Crystal	Symmetry	Functional	Energy of formation [eV per atom]
monoclinic lithium barium chromium fluoride (LiBaCrF6)	P21/c, No. 14	r2SCAN+U	-3.52
monoclinic C8H10FN3O5	P21, No. 4	r2SCAN+rVV10	-0.47
orthorhombic Ca-La-Al compound CaLa2Al2	Cmmm, No. 65	r2SCAN	-0.32
Sr4Zn3In	I4/mmm	r2SCAN	-0.26
KSrCuI4	P21/m	r2SCAN+rVV10	-1.35
rhombohedral rubidium sodium mercury bromide (RbNaHg2Br6)	R-3, No. 148	r2SCAN+rVV10	-1.05
rhombohedral Zr-Rh compound Zr3Rh4	R-3, No. 148	r2SCAN	-0.88
RbCoPuS3	Cmcm	r2SCAN	-1.49
Ti4WPd3	P4/mmm	r2SCAN	-0.40
RbZnSbBr6	P312	r2SCAN+rVV10	-1.04
tetragonal magnesium manganese gallium oxide (MgMnGaO4)	P4122, No. 91	r2SCAN+U	-2.40
monoclinic lanthanum manganese fluoride (LaMnF7)	P21/c, No. 14	r2SCAN+U	-3.42
YMnInSe3	Cmcm	r2SCAN+rVV10	-1.27
tetragonal lanthanum ruthenium aluminum silicide (LaRuAl4Si2)	P4/mmm, No. 123	r2SCAN	-0.58
orthorhombic gold scandium tin selenide (AuScSnSe3)	Pnma, No. 62	r2SCAN+rVV10	-0.90
orthorhombic Zr-Fe-Pt compound Zr6Fe2Pt	Immm, No. 71	r2SCAN	-0.23